formula; symmetry; lab value; theory; remark; enthalpy of formation [eV per atom]
AlLa2Pt2; Immm, No. 71; -; AM05; doubtful: it includes the strain energy of another functional's geometry; -0.98
magnesium hexafluorostannate; C2/m, No. 12; -; rev-vdW-DF2; -; -2.81
La2O5Pd2; P4_2/m, No. 84; -; r²SCAN+D3(BJ)-ATM; -; -2.43
ordered Ge0.625Si0.375; Cm, No. 8; -; r²SCAN; -; 0.01
Bi2Pd; I4/mmm; -; LAK; -; -0.03
titanium ditelluride; Fd-3m, No. 227; TiTe2 (P-3m1): formation enthalpy -50.9 kcal/mol; LDA; -; -0.68
BaRhZn2; R-3m, No. 166; -; r²SCAN+SOC; -; -0.37
barium aluminate; C2, No. 5; BaAl2O4 (P63): formation enthalpy -2326 kJ/mol; HSE06; -; -3.17